{"formula": "a-InGaZnO4 cooled at a rate of 3 × 10¹² K/s", "case": "O atom (bonded to 2 In and 1 Zn at 1.89 to 2.04 Å), defect-free, quenched sample 1", "xc": "LAK on r2SCAN geometries", "remark": "such values missed their lab check; a learned potential made the glass", "quadrupole coupling C_Q of ¹⁷O [MHz]": 5.32}